## triclinic Re₃Mo₃LiTe₈ (space group P1, #1)
r²SCAN+rVV10 results
enthalpy of formation: -0.31 eV per atom